First-principles data

compound, space group, system, theory, remark, electron affinity [eV], experiment
Y3Si2I(11-20), P-3m1, slab thickness = 4.1 Å, PBEsol, -, 3.4, -
potassium oxide K2O, P-3, "(0001) surface, slab thickness = 18.1 Å", PBE+D3(BJ), -, 1.1, -
SnSSe(110), Imma, slab thickness = 5.3 Å, r2SCAN, -, 4.7, -
calcium magnesium antimonide CaMg2Sb2, P-3m1, "(10-11) surface, slab thickness = 17.7 Å", PBE+D3, -, 4.0, -
2H-SnS2, P-3m1, "2D form, 3 monolayers", HSE06, -, 5.0, "SnS2 (P-3m1): electron affinity = 4.16 eV (single crystal, 300 K, slight surface contamination, possible band bending, XPS and IPES)"
tin germanide SnGe3, C2/m, "(001) surface, 7.2 Å thick hydrogen-passivated film", r2SCAN, -, 3.7, -
alpha-Bi2Se3, -, "2D form, 1L", PBE+D3, -, 5.0, -
Al2SeS, R3m, "2D form, 1L", PBE+D3(BJ), doubtful, 3.9, -
strontium aluminum tin hydride SrAlSnH, P3m1, "(11-20) surface, slab thickness = 6.7 Å", r2SCAN, -, 3.8, -
SrCl2, Pnnm, "(010) surface, 10.0 Å film", r2SCAN+D3(BJ), -, 2.0, -
GeSe2(010), Fdd2, slab thickness = 15.5 Å, PBE0@PBE, -, 3.7, -
Al2AsSb, R3m, "(11-20) surface, 18.7 Å film", PBEsol, -, 4.4, -
chalcopyrite AgGaSe2(110), -, slab thickness = 4.2 Å, vdW-DF2, -, 4.0, -
indium gallium aluminum phosphide InGa3AlP5, R3m, "(11-20) surface, slab thickness = 3.9 Å", PBEsol, -, 3.8, -
HgSbSe2S, -, sheet, PBE, doubtful, 4.8, -
Sn3SSe5, Cm, "2D form, 4 monolayers", LDA, doubtful, 5.5, -
3R-MoSSe, -, "2D form, 4 monolayers", HSE03, "doubtful: the step to a band edge, which was taken from another method's bands, may not hold here", 3.5, -
wurtzite CdO(10-10), P63mc, slab thickness = 9.3 Å, LDA, -, 5.6, -
beta-Si3N4, P63/m, "(0001) surface, 7.3 Å film", PBE, -, 3.9, Si3N4 (amorphous): electron affinity = 2 eV
K3Cl2Br(001), Immm, slab thickness = 6.9 Å, PBE0@PBE, -, 1.0, -
In2AlAs2Sb(11-20), P3m1, slab thickness = 8.6 Å, PBE, -, 3.9, -
tetragonal SrC2(110), -, slab thickness = 8.7 Å, PBEsol, -, 2.9, -
W2MoTe3SSe2, -, 2D form, WC, doubtful, 3.6, -
rutile-type SiO2(110), -, slab thickness = 5.9 Å, PBEsol, -, 4.1, "SiO2 (amorphous): electron affinity = 0.9 eV (300 K, approximate)"